Calculated properties

Within HSE06 hybrid DFT, Mn2GeO4 [Pnma] is found to have a sizes of the largest moments within atomic spheres (Mn) of 4.27 μB.